palladium diphosphide (PdP2) (C2/c), +1.5% isotropic strain within the (001) plane / PET-OMat-S (machine-learned potential) / mean atomic volume: 17.4 A^3/atom
CuAu-type NiPt / BLYP / mean atomic volume: 14.1 A^3/atom